Calculations on an In atom (with a share of the trapped electrons; neighbours O at 2.12, 2.14, 2.17, 2.23 and 2.24 Å; nearest metal In at 2.95 Å; 2.17 Å from the defect) at an O vacancy with one H 2.6 Å away (charge -1; as H on metal; the missing O was bonded to 3 In; the metals nearest to the vacant site are In at 1.6 Å, In at 2.2 Å, In at 2.5 Å, In at 2.8 Å and Ga at 3.0 Å) in amorphous In-Ga mixed oxide with a molar In-to-Ga ratio of 3:1 with r2SCAN meta-GGA (remark: such values missed their lab check, which had only other elements; a learned potential made the glass; it may ionize in a larger cell; metals trap two of the electrons, and in HSE06 such forms are almost never as stable as charge +1) yield a quadrupole coupling constant C_Q of ¹¹⁵In of -81 MHz and an electric field gradient asymmetry parameter of 0.51.
Calculations on an In atom (bonded to 5 O; to 6 O without the defect; 2.63 Å from the defect) at an O vacancy holding two H (charge 0; as two H on metals; the missing O was bonded to 4 In; nearest metals In at 1.9 Å, In at 2.1 Å, In at 2.4 Å, In at 2.6 Å and In at 3.4 Å) in amorphous In-Zn mixed oxide with a molar In-to-Zn ratio of 2:1 with LAK on r2SCAN geometries (remark: such values missed their lab check, which had only other elements; a learned potential made the glass; the sign means little, as η is near 1) yield a quadrupole coupling constant C_Q of ¹¹⁵In of 198 MHz.
Calculations on an In atom (with a share of the trapped electrons; neighbours O at 2.19, 2.20, 2.23, 2.27 and 2.29 Å; nearest metal In at 2.83 Å; 2.08 Å from the defect) at an O vacancy holding one H (charge -1; as H on metal; the missing O was bonded to 2 In and 2 Ga; nearest metals In at 1.8 Å, Ga at 2.0 Å, In at 2.1 Å, Ga at 2.5 Å and Ga at 3.7 Å) in amorphous In-Ga mixed oxide with a molar In-to-Ga ratio of 1:2 with HSE06 on r2SCAN geometries (remark: such values missed their lab check, which had only other elements; a learned potential made the glass; metals trap two of the electrons, and in HSE06 such forms are almost never as stable as charge +1) yield a quadrupole coupling constant C_Q of ¹¹⁵In of -205 MHz and an electric field gradient asymmetry parameter of 0.76.
Calculations on an In atom (bonded to 5 O at 2.07 to 2.22 Å) in amorphous In-Ga mixed oxide with a molar In-to-Ga ratio of 2:1 (defect-free, quenched sample 3) with r2SCAN meta-GGA (remark: such values missed their lab check, which had only other elements; a learned potential made the glass) yield a quadrupole coupling constant C_Q of ¹¹⁵In of -161 MHz and an electric field gradient asymmetry parameter of 0.36.